{"formula": "Si", "sg": "Fd-3m", "case": "Pt substituting for Si at the 90° Shockley partial, Burgers vector 1/6⟨112⟩, line along ⟨110⟩, glide plane (111), core structure: glide set, with the single-period reconstruction, one defect per 15.4 Å of line", "xc": "DFT (r2SCAN)", "shortest interatomic distance to Pt at the core in charge state 0 [Å]": 2.31, "Löwdin atomic charge of Pt at the dislocation core (defect charge state 0) [e]": 0.37, "lowest-energy site to core center distance (q = 0) [Å]": 0.9, "excess Voronoi cell volume in the defect-free core at its preferred segregation site (charge state 0) [%]": 0.0}